{"compound": "wurtzite gallium mononitride", "system": "pair made of B incorporated on the Ga sublattice and Zn incorporated on the Ga sublattice, charge 0, spin 1/2, about C1 symmetry, nucleus: Ga with 4 N at 1.89 to 1.95 Å, 1.94 Å from the atom with the most spin", "method": "r2SCAN on HSE06 geometries", "⁶⁹Ga quadrupole coupling constant [MHz]": -18.5, "spin density integrated over the atom's Voronoi cell [electrons]": -0.006}